Calculated properties

1. Mg2B2O5 in P-1, interstitial O: r2SCAN with HSE06 band edges donor level (+1/0) above E$_v$ 0.85 eV, donor level (+1/0) below E$_c$ 6.32 eV, double acceptor level (-1/-2) above E$_v$ 3.10 eV, double acceptor level (-1/-2) below E$_c$ 4.08 eV
2. N$_3$Sr$_2$V in C2/c, C$_{N}$ defect, on the 4e position, fractional coordinates 0, 0.55, 0.25: r2SCAN with HSE06 band edges (remark: further charges may be stable) acceptor level (0/-1) above E$_v$ 0.83 eV, acceptor level (0/-1) below E$_c$ 1.71 eV
3. orpiment (As$_2$S$_3$), F$_{S}$ defect, on the 4e position, fractional coordinates 0.06, 0.71, 0.12: HSE06 donor level (+1/0) above E$_v$ 1.38 eV, donor level (+1/0) below E$_c$ 1.34 eV, acceptor level (0/-1) above E$_v$ 2.05 eV, acceptor level (0/-1) below E$_c$ 0.67 eV
4. P$_2$S$_6$Zn$_2$ in C2/m, V$_{S}$ defect, 8j site at (0.25, 0.33, 0.25): DD-RSH-CAM transition level (+2/0) above E$_v$ 0.52 eV, transition level (+2/0) below E$_c$ 3.19 eV
5. BaCa$_5$Te$_6$ in C2/m, La$_{Ba}$ defect: HSE06 (remark: further charges may be stable) donor level (+1/0) above E$_v$ 2.22 eV, donor level (+1/0) below E$_c$ 0.04 eV
6. Zn3BeTe4 in P-43m, Li on Be's site: HSE06 acceptor level (0/-1) above E$_v$ 0.10 eV, acceptor level (0/-1) below E$_c$ 2.68 eV
7. BaGeSiS4 in P21/m, Fe on Ge's site: HSE06 (remark: further charges may be stable) donor level (+1/0) above E$_v$ 0.55 eV, donor level (+1/0) below E$_c$ 2.85 eV, acceptor level (0/-1) above E$_v$ 2.96 eV, acceptor level (0/-1) below E$_c$ 0.44 eV
8. HgMgP$_4$Si$_2$ in I-4, Co$_{Mg}$ defect: HSE06 acceptor level (0/-1) above E$_v$ 1.72 eV, acceptor level (0/-1) below E$_c$ 0.48 eV